[DFT-PBEsol] rutile VO2 in P42/mnm: density of states within about 0.2 eV of the Fermi energy = 0.502 states/eV per atom, spin polarization ratio near the Fermi energy = 83.20 %, largest on-site spin moment = 0.801 Bohr magnetons
[DFT-r2SCAN] hexagonal Hf4AuC2S in No. 187, B_C defect, site fraction 1/8: density of states within about 0.4 eV of the Fermi energy = 0.418 states/eV per atom
[HISS+SOC] tetragonal RuRh2Pt in No. 139, (100) facet, 9.5 Å slab: work function = 5.3 eV
[DFT-HSE06] hexagonal Hf4AuGaN2 in No. 187, (11-20) facet, 4.8 Å slab: work function = 3.6 eV